Calculated properties

DFT-r2SCAN run on Cu0.625Ag0.375AlSe2 in I-42d, random alloy finished: energy of formation = -0.74 eV/atom